## (101) surface of α-cristobalite SiO2 with 4.9 Q³ silanols/nm², band of the free O-H stretch of weakly hydrogen-bonded OH2 bonded to Y (one mode per cell) at the reacting site after the step Y-O-H* + HfCl4 → Y-O-HfCl3* + HCl (earlier: YCp3 binds at O-H and loses Cp as CpH, then H2O replaces the grafted group's Cp with OH, releasing CpH (twice)), cell area 1.6 nm²
r2SCAN+rVV10 results
remark: not checked against measurements; one OH had gained or lost an atom beforehand, which the equation doesn't show; the product may have lower forms
IR intensity per cell from the dynamic dipole normal to the surface: 0.0 km/mol